Computed values

Within r²SCAN, Y3GeS6 (space group Cmc21) is found to have a net magnetic moment μ of 0.00 Bohr magnetons per atom.
Within r²SCAN, La3PdCu3 (space group Imm2) is found to have a net magnetic moment μ of 0.00 Bohr magnetons per atom.